MnP-type NiGe(010), d_slab = 5.1 Å; WC; DOS within ~0.4 eV of EF: 0.545 states/eV per atom
α′-Ag3In, Zn_In, 1 of 8 replaced; LDA; DOS within ~0.4 eV of EF: 0.301 states/eV per atom
WVS4 (space group P-6m2), Fe_W, 1 of 4 replaced; PBE+D3(BJ); DOS within ~0.4 eV of EF: 0.454 states/eV per atom; spin polarization P close to the Fermi level: 10.53 %; total spin moment ms of the cell: 3.874 Bohr magnetons; maximum site-projected spin moment: 1.315 Bohr magnetons
TiPt3SSe7 (space group Pm), Cl_Se (site 2 of 7), 1 of 14 replaced; GFN1-xTB (tight binding); DOS within ~0.4 eV of EF: 0.456 states/eV per atom
BaAlSi (space group P-6m2); r2SCAN; DOS within ~0.4 eV of EF: 0.475 states/eV per atom
Be2YNbSi2 (space group P-3m1), Be_Si^{0}, 24 atoms per supercell; RPBE; DOS within ~0.4 eV of EF: 0.291 states/eV per atom
MoP (space group P3m1), C_P, 1 of 18 replaced; LDA; DOS within ~0.4 eV of EF: 0.402 states/eV per atom
L12 AgPt3; PBE; DOS within ~0.4 eV of EF: 0.901 states/eV per atom
PtMo3Te8 (space group Pmm2); vdW-DF; DOS within ~0.4 eV of EF: 0.394 states/eV per atom
SrCd (space group Pm-3m), K substituting for Sr, 1 in 16; r2SCAN; DOS within ~0.4 eV of EF: 0.721 states/eV per atom
VNbO4 (space group Cmmm); PBEsol; DOS within ~0.4 eV of EF: 0.542 states/eV per atom; spin polarization P close to the Fermi level: 76.48 %; maximum site-projected spin moment: 1.194 Bohr magnetons
Ta3Cr2NbC6 (space group Pmm2); PBEsol; DOS within ~0.4 eV of EF: 0.430 states/eV per atom; spin polarization P close to the Fermi level: 22.89 %; maximum site-projected spin moment: 2.041 Bohr magnetons; Ta5NbC6–Cr5NbC6 mixing energy (Pmmm endmembers as reference): 34.48 meV atom⁻¹
CsCl-type RuAl; LAK; DOS within ~0.4 eV of EF: 0.689 states/eV per atom
TaSiC2 (space group P3m1), Ta_i^{0}, 36 atoms per supercell; PBE; DOS within ~0.4 eV of EF: 0.333 states/eV per atom
CuRh2S4 (space group I41/amd), neutral Cu vacancy, 28-atom cell; PBE (remark: doubtful); DOS within ~0.4 eV of EF: 0.604 states/eV per atom
Mn2FeSi (space group Fm-3m), Mn_Si^{0}, 32 atoms per supercell; PBEsol (remark: not the ground state; doubtful); DOS within ~0.4 eV of EF: 0.987 states/eV per atom; spin polarization P close to the Fermi level: 11.45 %; total spin moment ms of the cell: 16.69 Bohr magnetons; maximum site-projected spin moment: 2.067 Bohr magnetons
Be24HfMn (space group C2/m), Ge_Be (site 5 of 10), 1 of 24 replaced; PBEsol; DOS within ~0.4 eV of EF: 0.195 states/eV per atom; spin polarization P close to the Fermi level: -0.67 %; total spin moment ms of the cell: 1.954 Bohr magnetons; maximum site-projected spin moment: 2.256 Bohr magnetons
ZrMoN2 (space group P-6m2); LAK; DOS within ~0.4 eV of EF: 0.370 states/eV per atom
hcp Zn(10-10), d_slab = 9.0 Å; PBEsol (remark: doubtful); DOS within ~0.4 eV of EF: 0.308 states/eV per atom
CdI2-type PtSe2, P_Se, 1 of 18 replaced; LDA (remark: doubtful); DOS within ~0.4 eV of EF: 0.264 states/eV per atom
VTiCN (space group R3m), O_N, 25% O doping; WC; DOS within ~0.4 eV of EF: 0.364 states/eV per atom
Na2ZnTaO4 (space group P-6m2); PBE; DOS within ~0.4 eV of EF: 0.129 states/eV per atom
Pb3C2Ge (space group P3m1), B_C (site 2 of 2), 12.5% B doping; r2SCAN; DOS within ~0.4 eV of EF: 0.177 states/eV per atom
Ru3Rh (space group P-6m2), Au_Ru (next to 12 Ru), 16.7% Au doping, -0.5% biaxial strain in the (0001) plane; LDA; DOS within ~0.4 eV of EF: 1.111 states/eV per atom
PtNiSi2 (space group P4mm); PBE; DOS within ~0.4 eV of EF: 0.248 states/eV per atom
Co3NiB2 (space group Fmm2); PBEsol; DOS within ~0.4 eV of EF: 1.077 states/eV per atom; spin polarization P close to the Fermi level: -38.97 %; maximum site-projected spin moment: 0.735 Bohr magnetons
TaNbN2 (space group Pmm2); AM05; DOS within ~0.4 eV of EF: 0.091 states/eV per atom
ZrReSi (space group P31m); optB88-vdW; DOS within ~0.4 eV of EF: 0.276 states/eV per atom
Pd3P (space group Pnma); PBEsol; DOS within ~0.4 eV of EF: 0.376 states/eV per atom
Nb2SC MAX phase, C_i^{0}, 32 atoms per supercell; PBEsol; DOS within ~0.4 eV of EF: 0.405 states/eV per atom
NiCo2Ge2 (space group P3m1), V_Co^{0} (next to 3 Co, 6 Ge and 2 Ni), 30 atoms per supercell; optB88-vdW; DOS within ~0.4 eV of EF: 0.861 states/eV per atom
HgIn (space group R-3m), neutral Hg vacancy, 32-atom cell; LDA; DOS within ~0.4 eV of EF: 0.435 states/eV per atom